DFT results

We ran GGA-PBEsol on intermetallic Co₆Pd (No. 12) (-2% equibiaxial strain in (100)) and found that its cell length a is 8.064 Å, its b-axis length is 3.465 Å, its unit cell dimension c is 5.480 Å, its theoretical density is 10.05 g/cm3, its average nearest-neighbor distance is 2.396 Å and its minimum distance from Pd to its nearest neighbors is 2.508 Å.